Relaxed structures from a DFT study of the gas-phase protolysis Ru(Me-amd)2(CO)2 + N2H4 → Ru(Me-amd)(NH2NH)(CO)2 + HMe-amd; HMe-amd: N,N'-dimethylacetamidine, Me-amd: N,N'-dimethylacetamidinate

They can include metastable forms and fragments. Learned potentials proposed many of the starting structures.

A free molecule (6 C, 12 H, 4 N, 2 O and 1 Ru atoms, singlet), relaxed in ωB97X-D3(BJ):
25
pbc="F F F"
Ru 0.525 -1.101 0.671
C 1.698 1.77 -0.522
H 2.57 1.597 0.125
H 2.024 1.626 -1.57
H 1.398 2.827 -0.403
N 0.655 0.854 -0.131
C -0.562 0.814 -0.662
C -1.1 1.839 -1.622
H -0.66 2.827 -1.429
H -0.844 1.55 -2.654
H -2.194 1.918 -1.555
N -1.199 -0.278 -0.273
C -2.469 -0.721 -0.786
H -2.923 -1.427 -0.075
H -2.37 -1.247 -1.755
H -3.183 0.111 -0.925
C 0.003 -2.775 1.307
O -0.351 -3.804 1.678
C 1.233 -1.873 -0.868
O 1.713 -2.329 -1.807
N 1.973 -0.689 2.054
H 2.233 -1.479 2.638
N 0.729 -0.201 2.556
H 0.713 0.81 2.597
H 0.388 -0.618 3.413

The reactants' complex (10 C, 22 H, 6 N, 2 O and 1 Ru atoms, singlet), relaxed in ωB97X-D3(BJ):
41
pbc="F F F"
Ru 0.922 -0.411 -0.715
C -1.605 0.834 2.986
H -1.682 1.926 2.862
H -2.622 0.426 2.826
H -1.34 0.652 4.045
N -0.628 0.327 2.045
C -0.336 -0.944 2.009
C -0.961 -1.94 2.976
H -1.82 -1.508 3.5
H -0.228 -2.254 3.737
H -1.297 -2.846 2.453
N 0.558 -1.418 1.107
C 0.924 -2.824 1.171
H 0.164 -3.493 0.72
H 1.859 -2.982 0.615
H 1.107 -3.177 2.199
C 1.535 1.207 -3.516
H 1.451 0.392 -4.261
H 1.213 2.143 -4.006
H 2.602 1.315 -3.268
N 0.787 0.931 -2.318
C -0.511 1.173 -2.152
C -1.342 2.031 -3.069
H -0.767 2.903 -3.412
H -1.641 1.454 -3.959
H -2.25 2.385 -2.566
N -0.956 0.535 -1.087
C -2.311 0.56 -0.597
H -2.503 1.427 0.06
H -3.055 0.565 -1.413
H -2.484 -0.339 0.01
C 2.722 -0.916 -0.777
O 3.827 -1.204 -0.88
C 0.397 -1.877 -1.756
O 0.058 -2.759 -2.403
N 1.34 1.29 0.489
H 1.529 2.1 -0.089
H 0.429 1.318 0.997
N 2.406 1.126 1.435
H 2.199 1.709 2.244
H 2.309 0.167 1.76
